DFT results

* 2H-tungsten(IV) telluride (space group P63/mmc): rev-vdW-DF2 C33 46.99 GPa, C44 21.21 GPa, Poisson's ratio from the Hill-averaged bulk and shear moduli 0.177